Computed values

Q: What does r²SCAN give for a surplus Ni atom in BPSG with three B and two P atoms per 14 Si atoms (defect charge -1, energetically preferred site of each cell, arithmetic mean over cells) (remark: this method missed its lab check; the glass is a bond-switching model)?
A: The nearest-neighbor distance of Ni is 1.85 Å.